Calculated properties

Crystal, System, Method, Remark, Free-surface segregation energy from a substitutional site in bulk Mo (negative if bound) (solute at its most stable site on either fracture surface) [eV]
Ag at the Σ13 (510)[001] symmetric tilt grain boundary in bcc Mo, one solute atom per 0.76 nm², DFT-r2SCAN, not checked against measurements, -2.73